formula & symmetry & system & method & remark & result \\
\hline
amorphous Si3N4 with 4.3 NH2 and 4.3 NH per nm² & - & AlCl3 adsorbed, 1.16 nm² cell & r2SCAN+rVV10 & one patch of a glass that a learned potential made; the slab has a lower form & change in the cell's dipole moment on adsorption (positive if its positive end points outward) -1.02 e Å; zero-point correction to the adsorption energy 0.05 eV; harmonic entropy of adsorption (250 °C, 1 bar) -171 J/(mol K) \\
PdAl & P213 & Pd vacancy & RPBE + defect scattering theory & not checked against measurements & residual resistivity in the dilute limit 11.4 μΩ cm per at.% \\
Si(100) 2×1 with both atoms of every dimer bearing one H & - & etch step (*Si)2(*SiH)SiH + HBr(g) → (*Si)2(*SiH)SiBr + H2(g) (HBr replacing H), cell area 1.18 nm² & ωB97M-V//r2SCAN+rVV10 with a CCSD(T) cluster correction & not checked against measurements & adsorption energy before reaction (negative if bound) -0.19 eV; reaction energy (from the separated reactants to the separated products) -0.87 eV; reaction energy (from the separated reactants to the adsorbed products, before desorption) -0.92 eV; desorption energy of the gaseous product 0.05 eV \\
amorphous InGaZnO4 of low density (5.24 g/cm³) & - & O atom (bonded to 1 In, 1 Ga and 2 Zn at 1.94 to 2.20 Å), defect-free, quenched sample 7 & r2SCAN with semicore states & such values missed their lab check; a learned potential made the glass & quadrupole coupling C_Q of ¹⁷O 2.82 MHz \\
OH-terminated m-HfO₂(-111) (terminal OH: 2.3 nm⁻², bridging OH: 2.3 nm⁻²) & - & Br atom (bonded to Hf, and to Hf of the surface; one of 3 alike) of intact adsorbed HfBr4, coverage 0.76 × 10¹⁴ cm⁻² & HSE06 ΔSCF on r2SCAN+rVV10 geometries & its lab check passed, but had no case like this; at best metastable, as a reacted form is lower; a bond of the surface opens & core-level Br 3d5/2 binding energy (from the vacuum level of the adsorbate-free surface, calibrated to one measured line) 73.95 eV \\
α-cristobalite SiO₂(101) with single silanols (one OH per surface Si) at 4.9 per nm² & - & reaction O-HfCl3* + MeOH → O-HfCl2(OMe)* + HCl (co-reactant's ligand exchange; following O-H* + HfCl4 → O-HfCl3* + HCl; the grafted Hf is bonded to one O and one OH of the surface), surface supercell of 1.63 nm² & r2SCAN+rVV10 & - & length of the new Hf-O bond in the product 1.95 Å \\
gas-phase silylation reaction SiCl₄ + SiH₂Cl₂ → SiHCl₂SiCl₃ + HCl & - & - & ωB97X-D3(BJ) & - & Si-Si distance (new bond in the first product) 2.31 Å; Si-Si Mayer bond order (new bond in the first product) 0.90; Hirshfeld charge on the Si at the reaction site in the first product 0.25 e; H-Cl distance (new bond in the second product) 1.28 Å; H-Cl Mayer bond order (new bond in the second product) 0.99 \\
layer of ethylbenzene adsorbed on the Mo(321) surface & - & 1.11 nm² cell, PhEt: ethylbenzene & rev-vdW-DF2 & not checked against measurements & mean adsorption energy per adsorbate (negative if bound) (0.9 per nm²) -2.59 eV; mean adsorption energy per adsorbate (negative if bound) (1.8 per nm²) -2.56 eV; mean adsorption energy per adsorbate (negative if bound) (2.7 per nm²) -1.93 eV; mean adsorption energy per adsorbate (negative if bound) (3.6 per nm²) -1.41 eV \\
Ni_Al at the Σ3 (111)[1-10] STGB in CsCl-type RuAl & - & solute coverage of one atom per 0.62 nm² & DFT-PBEsol & not checked against measurements & segregation energy from a substitutional site in bulk RuAl (negative if bound) (most stable site) -0.34 eV \\
gas-phase dissociative ionization e⁻ + InMe2(dmae) → InMe(dmae)⁺ + CH3 + 2 e⁻ & - & dmae: 2-dimethylaminoethoxo & B2GP-PLYP-D3(BJ)//ωB97X-D3(BJ) & not checked against measurements & thermochemical threshold energy at 0 K 8.12 eV \\
fragmentation of adsorbed Al(CH₃O)I into AlI and CH₃O adspecies on Al-terminated Al₃Ta(110) & - & - & r2SCAN+rVV10//rev-vdW-DF2 & the same calculation in rev-vdW-DF2 missed its lab check; the saddle has no imaginary mode on a rigid slab; the top lies below the separated reactants or products & activation barrier from the adsorbed reactant 0.76 eV \\
OH-terminated amorphous TiO₂ (4.1 OH nm⁻²) & - & reaction O-H* + HfCl4 → O-HfCl3* + HCl at a full inhibitor layer of trimethoxy(propyl)silane (bound by Si(nPr)(OMe)3 + H* → SiC5H13O2* + CH4O; 2.0 per nm²), supercell area of 1.46 nm² & HSE06-D3(BJ)//r2SCAN+rVV10 & not checked against measurements; from a constrained structure, not a true saddle; one patch of a glass that a learned potential made; the top may be a constrained point on the way into the layer & transition-state energy (relative to the separated reactants) -0.64 eV; shift of the transition-state energy by the inhibitor (inhibited less uninhibited surface, each at its best site) 1.03 eV \\